First-principles data

## β-Ga2O3 (C2/m), complex formed by Ca on the Ga site and N on the O site, charge +3, spin 1/2, on the O site with 3 Ga at a mean 1.91 Å and the Ga site with 6 O at a mean 2.00 Å, about C1 symmetry, nucleus: Ga with 3 O at 1.78 to 1.79 Å and 1 N at 2.24 Å, 2.24 Å from the atom with the most spin
r2SCAN on HSE06 geometries results
remark: the isotropic part lacks core polarization; in a test radical the isotropic part was over 25% off the all-electron value
gallium-69 contact hyperfine constant: -27.1 MHz
axial hyperfine coupling constant b of ⁶⁹Ga (with A∥ = a + 2b): 2.89 MHz